Calculated properties

- cubic Bi12InRh4 (space group No. 204): r²SCAN+rVV10 mean Bader basin volume (Rh) 20.2 Å³, mean Bader basin volume (In) 27.5 Å³, mean Bader basin volume (Bi) 29.0 Å³
- Rb3Y3ZrTe8 (space group R-3m): r²SCAN+rVV10 mean Bader basin volume (Rb) 29.9 Å³, mean Bader basin volume (Y) 16.4 Å³, mean Bader basin volume (Zr) 15.6 Å³, mean Bader basin volume (Te) 49.3 Å³
- monoclinic Rh6B2P (space group No. 12): r²SCAN mean Bader basin volume (Rh) 15.1 Å³, mean Bader basin volume (B) 6.5 Å³, mean Bader basin volume (P) 10.9 Å³
- gersdorffite-P213 (nickel arsenide sulfide): r²SCAN mean Bader basin volume (Ni) 10.8 Å³, mean Bader basin volume (As) 17.0 Å³, mean Bader basin volume (S) 17.9 Å³
- monoclinic C16H16S8 (space group No. 14): r²SCAN+rVV10 mean Bader basin volume (C) 11.9 Å³, mean Bader basin volume (H) 6.4 Å³, mean Bader basin volume (S) 25.1 Å³
- tetragonal Ba4SiP4 (space group No. 137): r²SCAN+rVV10 mean Bader basin volume (Ba) 29.2 Å³, mean Bader basin volume (Si) 9.9 Å³, mean Bader basin volume (P) 37.4 Å³
- orthorhombic VTi2SbN (space group No. 63): r²SCAN mean Bader basin volume (Ti) 10.8 Å³, mean Bader basin volume (V) 12.2 Å³, mean Bader basin volume (Sb) 27.5 Å³, mean Bader basin volume (N) 11.4 Å³
- Li5Fe3Sn2O10 (space group P-1): r²SCAN+U mean Bader basin volume (Li) 3.1 Å³, mean Bader basin volume (Fe) 8.6 Å³, mean Bader basin volume (Sn) 9.7 Å³, mean Bader basin volume (O) 13.6 Å³
- triclinic C28H26N2Te2 (space group No. 2): r²SCAN+rVV10 mean Bader basin volume (C) 10.7 Å³, mean Bader basin volume (H) 7.0 Å³, mean Bader basin volume (N) 11.8 Å³, mean Bader basin volume (Te) 35.7 Å³
- cubic NpPaK2O6 (space group No. 225): r²SCAN mean Bader basin volume (K) 18.5 Å³, mean Bader basin volume (Pa) 15.6 Å³, mean Bader basin volume (Np) 15.0 Å³, mean Bader basin volume (O) 15.5 Å³
- monoclinic RbCuFeP2O8 (space group No. 14): r²SCAN+U mean Bader basin volume (Rb) 24.5 Å³, mean Bader basin volume (Cu) 10.4 Å³, mean Bader basin volume (Fe) 7.7 Å³, mean Bader basin volume (P) 2.8 Å³, mean Bader basin volume (O) 14.8 Å³
- monoclinic LiSi2BO6 (space group No. 4): r²SCAN mean Bader basin volume (Li) 3.4 Å³, mean Bader basin volume (Si) 2.7 Å³, mean Bader basin volume (B) 1.1 Å³, mean Bader basin volume (O) 16.6 Å³
- orthorhombic Co4LuBaO7 (space group No. 33): r²SCAN+U mean Bader basin volume (Ba) 24.2 Å³, mean Bader basin volume (Lu) 11.8 Å³, mean Bader basin volume (Co) 10.5 Å³, mean Bader basin volume (O) 13.7 Å³
- trigonal Ga2Mn2S5 (space group No. 164): r²SCAN+rVV10 mean Bader basin volume (Mn) 11.0 Å³, mean Bader basin volume (Ga) 12.7 Å³, mean Bader basin volume (S) 26.1 Å³
- monoclinic Al2ZnPt8 (space group No. 12): r²SCAN mean Bader basin volume (Pt) 18.0 Å³, mean Bader basin volume (Zn) 10.4 Å³, mean Bader basin volume (Al) 4.6 Å³
- tetragonal Zn12Sc (space group No. 139): r²SCAN mean Bader basin volume (Sc) 12.7 Å³, mean Bader basin volume (Zn) 14.8 Å³